DFT results

a shorted capacitor of polar (Pca21) Hf0.5Zr0.5O2 (001) between Rh(110) electrodes, 8 cation planes thick, ordered alloy, fcc Rh strained to fit the film, abrupt single-domain model, polarization counted from cubic fluorite, polarized from bottom to top, with one O moved from the film's outermost layer into the electrode at the bottom interface, one per 79 Å², neutral cell, planes counted from the interface that the polarization points away from | r2SCAN+rVV10 (remark: not checked against measurements; the moved atom left the layer that it was put in) | local band energy relative to E$_F$ in cation plane 7, with the defect minus without -0.03 eV | local band energy relative to E$_F$ in cation plane 8, with the defect minus without -0.01 eV
orthorhombic (Pca2_1) Hf$_{0.5}$Zr$_{0.5}$O$_2$(001) ferroelectric capacitor with Ir(110) electrodes at zero bias, 8 cation planes thick, ordered alloy, fcc Ir strained to fit the film, abrupt single-domain model, polarization counted from cubic fluorite, polarized from bottom to top, with one O moved from the film's outermost layer into the electrode at the bottom interface, one per 79 Å², neutral cell, planes counted from the interface that the polarization points away from | r2SCAN+rVV10 (remark: not checked against measurements) | local band energy relative to E$_F$ in cation plane 7, with the defect minus without -0.01 eV | local band energy relative to E$_F$ in cation plane 8, with the defect minus without 0.00 eV
orthorhombic (Pca2_1) Hf$_{0.5}$Zr$_{0.5}$O$_2$(001) ferroelectric capacitor with Ti-terminated TiN(111) electrodes at zero bias, 8 cation planes thick, ordered alloy, rock-salt TiN strained to fit the film, abrupt single-domain model, polarization counted from cubic fluorite, polarized from bottom to top, with one O vacancy in the outermost layer at the bottom interface, one per 79 Å², neutral cell, planes counted from the interface that the polarization points away from | r2SCAN+rVV10 (remark: not checked against measurements; the film became distorted at an interface) | local band energy relative to E$_F$ in cation plane 7, with the defect minus without -0.01 eV | local band energy relative to E$_F$ in cation plane 8, with the defect minus without 0.00 eV
polar o-phase (Pca21) Hf$_{0.5}$Zr$_{0.5}$O$_2$(001) with RhAl(110) top and bottom contacts shorted together, 8 cation planes thick, ordered alloy, CsCl-type RhAl strained to fit the film, abrupt single-domain model, polarization counted from cubic fluorite, polarized from bottom to top, with one O moved from the film's outermost layer into the electrode at the bottom interface, one per 79 Å², neutral cell, planes counted from the interface that the polarization points away from | r2SCAN+rVV10 (remark: not checked against measurements; an electrode reconstructed) | local band energy relative to E$_F$ in cation plane 7, with the defect minus without -0.01 eV | local band energy relative to E$_F$ in cation plane 8, with the defect minus without 0.00 eV
polar o-phase (Pca21) Hf$_{0.5}$Zr$_{0.5}$O$_2$(001) with IrAl(110) top and bottom contacts shorted together, 8 cation planes thick, ordered alloy, CsCl-type IrAl strained to fit the film, abrupt single-domain model, polarization counted from cubic fluorite, polarized from bottom to top, with one O vacancy in the outermost layer at the bottom interface, one per 79 Å², neutral cell, planes counted from the interface that the polarization points away from | r2SCAN+rVV10 (remark: not checked against measurements) | local band energy relative to E$_F$ in cation plane 7, with the defect minus without 0.00 eV | local band energy relative to E$_F$ in cation plane 8, with the defect minus without 0.00 eV